Simulation summary

Formula & Case & Theory & Remark & Infrared intensity (per cell, field normal to the surface) [km/mol] \\
\hline
Q³ α-cristobalite SiO2(101) surface (4.9 SiOH nm⁻²) & band of the Si-O stretch of OH bonded to Si (mixed with the bend of OH bonded to Si; motion of the slab's own bonds; 8 modes per cell) at the reacting site before the step O-H* + HfI4 → O-HfI3* + HI, simulation cell of 1.6 nm² & HSE06-D3(BJ) & not checked against measurements & 650 \\